Calculated properties

When S on P's site in zinc-blende GaP (F-43m) (charge +1) is calculated with r²SCAN (remark: such values missed their lab check, which had only other elements; one k-point can split like atoms by about 0.3 eV), the initial-state Ga 2p binding-energy shift from the perfect crystal (mean over 3 atoms 2.4 Å from the defect's centre) is 0.78 eV, the initial-state Ga 2p binding-energy shift from the perfect crystal (one atom 2.5 Å from the defect's centre) is 0.78 eV and the initial-state P 2p binding-energy shift from the perfect crystal (mean over 12 atoms 3.9 Å from the defect's centre) is 0.33 eV.